First-principles data

[r2SCAN with HSE06's shift] non-crystalline Hf–Si–O–N (20 at.% Hf, 16.3 at.% Si, 45.9 at.% O and 17.8 at.% N) (remark: a learned potential made the glass): computed Tauc gap = 4.26 eV, index of refraction (n) for 633 nm light = 2.018
[r2SCAN with HSE06's shift] amorphous Y65Si18Ta17 oxide (remark: a learned potential made the glass): computed Tauc gap = 5.21 eV, index of refraction (n) for 633 nm light = 1.935
[r2SCAN+rVV10] non-crystalline In₂₆.₃Mg₁₂.₃Ga₃.₈O₅₇.₅ (remark: a learned potential made the glass): ρ = 5.888 g/cm³, elastic modulus (E) = 116 GPa, average coordination number of the cations = 5.27, mean bond distance = 2.103 angstrom, formation energy = -2.06 eV per atom
[r2SCAN with HSE06's shift] amorphous Hf51Zr29Lu12Si8 oxynitride with 29% N (remark: a learned potential made the glass): computed Tauc gap = 3.62 eV, index of refraction (n) for 633 nm light = 2.286
[r2SCAN with HSE06's shift] non-crystalline Nb–Ti–W–Si–O (18.1 at.% Nb, 5.8 at.% Ti, 3.2 at.% W, 2 at.% Si and 70.8 at.% O) (remark: a learned potential made the glass): computed Tauc gap = 4.13 eV
[r2SCAN+rVV10] non-crystalline B₂₆.₄Si₁₁.₃O₆₂.₃ (remark: a learned potential made the glass): elastic modulus (E) = 32.4 GPa, average coordination number of the cations = 3.30, mean bond distance = 1.458 angstrom, formation energy = -2.66 eV per atom
[r2SCAN+rVV10] amorphous As46Si21Se33 (remark: a learned potential made the glass): ρ = 3.943 g/cm³, elastic modulus (E) = 20.2 GPa, mean coordination number = 2.88, mean bond distance = 2.393 angstrom, formation energy = -0.113 eV per atom
[r2SCAN with HSE06's shift] non-crystalline Zr₁₈.₆Hf₉.₃Al₆.₅O₆₅.₆ (remark: a learned potential made the glass): computed Tauc gap = 5.26 eV, index of refraction (n) for 633 nm light = 2.075
[r2SCAN with HSE06's shift] non-crystalline Si–Al–O–N (32.5 at.% Si, 8.1 at.% Al, 23.8 at.% O and 35.6 at.% N) (remark: a learned potential made the glass): computed Tauc gap = 5.07 eV, index of refraction (n) for 633 nm light = 1.840
[DFT (r2SCAN)] non-crystalline Ta–Al–O (18.6 at.% Ta, 14 at.% Al and 67.4 at.% O) (remark: a learned potential made the glass): ε(0) = 12.6
[r2SCAN with HSE06's shift] non-crystalline SiB:H (37 at.% Si, 52 at.% B and 11 at.% H, density 2.140 g/cm³) (remark: a learned potential made the glass; this method failed a lab check: refractive index): index of refraction (n) for 633 nm light = 3.719
[DFT (r2SCAN)] non-crystalline GeAsTe (atomic ratio Ge:As:Te = 18:41:41) (remark: a learned potential made the glass): ε(0) = 24.7
[DFT (r2SCAN)] non-crystalline Ta₁₇.₇Ba₈.₅Sc₅.₁Si₂.₇O₆₅.₉ (remark: a learned potential made the glass): ε(0) = 15.8
[r2SCAN+rVV10] non-crystalline Zn₃₃.₉Sn₈.₁Ga₃.₂O₅₄.₉ (remark: a learned potential made the glass): ρ = 5.867 g/cm³, elastic modulus (E) = 106 GPa, average coordination number of the cations = 4.63, mean bond distance = 2.011 angstrom, formation energy = -1.64 eV per atom
[r2SCAN with HSE06's shift] non-crystalline GeAsTe (atomic ratio Ge:As:Te = 39:22:39) (remark: a learned potential made the glass): index of refraction (n) for 1550 nm light = 4.691
[r2SCAN+rVV10] non-crystalline Si–Zr–B–O–N (23.8 at.% Si, 8.5 at.% Zr, 3.2 at.% B, 54.1 at.% O and 10.3 at.% N) (remark: a learned potential made the glass): ρ = 3.080 g/cm³, elastic modulus (E) = 88.8 GPa, average coordination number of the cations = 4.24, mean bond distance = 1.765 angstrom, formation energy = -2.71 eV per atom